Calculated properties

a-La0.8Al0.2O1.5 on a 4H-SiC substrate by dielectric-dependent PBE0 (remark: a learned potential made the glass) => calculated insulator gap 5.488 eV
a-Sr0.7Y0.3O1.15 on a GaN substrate by dielectric-dependent PBE0 (remark: a learned potential made the glass) => calculated insulator gap 4.670 eV